Within DFT (r2SCAN), a Ge-for-Al substitution (5-fold site) in Y3Ag3Al8 (C2/m, no. 12) (1 out of 16) is found to have a density of states within about 0.4 eV of the Fermi level of 0.361 states/eV per atom. Ti2As (Pnma, no. 62) was studied in r²SCAN+SOC, where its density of states within about 0.4 eV of the Fermi level equals 0.770 states/eV per atom. Within DFT (r2SCAN), La2MnPt4Si3 (P-4m2, no. 115) (remark: not the ground state) is found to have a density of states within about 0.4 eV of the Fermi level of 0.546 states/eV per atom, a spin polarisation near the Fermi level of -8.32 % and a largest spin moment on one atom of 4.008 μB. Within BEEF-vdW, a Hf-for-Nb substitution in C14 NbCo2 (1 out of 12) is found to have a density of states within about 0.4 eV of the Fermi level of 1.547 states/eV per atom, a spin polarisation near the Fermi level of -14.11 %, a net spin moment of the cell of 18.09 μB and a largest spin moment on one atom of 1.146 μB. A neutral Co-on-Fe antisite (next to 6 Fe) in Nb3Fe7CoAl (P3m1, no. 156) (calculated in a cell of 36 atoms) was studied in hybrid DFT (HSE06) (remark: not the ground state), where its density of states within about 0.4 eV of the Fermi level equals 0.431 states/eV per atom, its spin polarisation near the Fermi level equals 24.72 %, its net spin moment of the cell equals 54.42 μB and its largest spin moment on one atom equals 3.075 μB. Within r²SCAN+D3(BJ), a La-for-Y substitution in Y2Zn2In (P4/mbm, no. 127) (1 out of 12) is found to have a density of states within about 0.4 eV of the Fermi level of 0.681 states/eV per atom. Within r²SCAN+SOC, a neutral Au-on-Sc antisite in ScRhAu2 (P4/mmm) (32-atom cell) is found to have a density of states within about 0.4 eV of the Fermi level of 0.281 states/eV per atom. A Pt-for-Au substitution in Y3Au2Al3 (P-62m, no. 189) (with 16.7% platinum) was studied in DFT (r2SCAN), where its density of states within about 0.4 eV of the Fermi level equals 0.577 states/eV per atom. A Mg-for-In substitution in SrScPt2In (I-4m2, no. 119) (1 out of 5) was studied in DFT (r2SCAN), where its density of states within about 0.4 eV of the Fermi level equals 0.599 states/eV per atom. A neutral Pt-on-B antisite in Sr2CaPt6PdB2 (P-1) (36-atom cell) was studied in DFT (r2SCAN), where its density of states within about 0.4 eV of the Fermi level equals 0.349 states/eV per atom. LaTi14Se12 (Cm, no. 8) was studied in optB88-vdW, where its density of states within about 0.4 eV of the Fermi level equals 0.835 states/eV per atom. A neutral S vacancy in In2S (R-3m) (24-atom cell) was studied in DFT-PBEsol, where its density of states within about 0.4 eV of the Fermi level equals 0.370 states/eV per atom. A W-for-vanadium substitution in TaVSi2As2 (P4mm, no. 99) (1 out of 4) was studied in SCAN+rVV10, where its density of states within about 0.4 eV of the Fermi level equals 0.241 states/eV per atom. A neutral Ca-on-Sn antisite (site 3 of 3) in Ca2IrSn8 (P4/mmm, no. 123) (calculated in a cell of 33 atoms) was studied in DFT (LDA), where its density of states within about 0.4 eV of the Fermi level equals 0.424 states/eV per atom. Pd substituting for Co (next to 1 Fe, 4 Sb and 3 Sc) in ScFeCo2Sb2 (Pmn21) (1 in 8) was studied in DFT-PBEsol, where its density of states within about 0.4 eV of the Fermi level equals 0.500 states/eV per atom, its spin polarisation near the Fermi level equals 32.29 %, its net spin moment of the cell equals 13 μB and its largest spin moment on one atom equals 2.804 μB. A neutral Pt-on-Ru antisite in RuCo2PtAl4 (Cmmm, no. 65) (calculated in a cell of 32 atoms) was studied in DFT (r2SCAN), where its density of states within about 0.4 eV of the Fermi level equals 0.234 states/eV per atom, its spin polarisation near the Fermi level equals 42.97 %, its net spin moment of the cell equals 3.961 μB and its largest spin moment on one atom equals 0.955 μB. A Cd-for-Ga substitution (next to 6 Ga and 6 Ti) in Ti3TaGa2N2 (P3m1, no. 156) (1 out of 8) was studied in DFT-PBEsol, where its density of states within about 0.4 eV of the Fermi level equals 0.459 states/eV per atom. Within optPBE-vdW, Ti4RhCo (P4/mmm, no. 123) is found to have a density of states within about 0.4 eV of the Fermi level of 0.868 states/eV per atom. Within DFT-PBEsol, a neutral Fe-on-In antisite in Fe3In (P63/mmc, no. 194) (calculated in a cell of 24 atoms) is found to have a density of states within about 0.4 eV of the Fermi level of 0.862 states/eV per atom, a spin polarisation near the Fermi level of -32.33 %, a net spin moment of the cell of 44.38 μB and a largest spin moment on one atom of 2.718 μB. Within DFT-PBEsol, a Cd-for-Mg substitution in CaMgScIn (F-43m, no. 216) (1 out of 8) is found to have a density of states within about 0.4 eV of the Fermi level of 0.674 states/eV per atom. Ta3W5 (R32, no. 155) was studied in MS-B86bl, where its density of states within about 0.4 eV of the Fermi level equals 0.743 states/eV per atom and its energy of mixing from W and Ta in the Pm-3n structure equals -41.95 meV/atom. Within DFT (r2SCAN), Ga5N4P (R3m, no. 160) is found to have a density of states within about 0.4 eV of the Fermi level of 0.046 states/eV per atom. Within DFT (LDA), Sc substituting for Ti (site 2 of 2) in Hf2Ti2SSe7 (P3m1) (12.5% Sc) (remark: doubtful: the average over energy may be far from the value at the Fermi level itself, and can even change the other way) is found to have a density of states within about 0.4 eV of the Fermi level of 0.231 states/eV per atom. Within hybrid DFT (HSE06), Sc5CCl8 (C2/m, no. 12) is found to have a density of states within about 0.4 eV of the Fermi level of 0.245 states/eV per atom.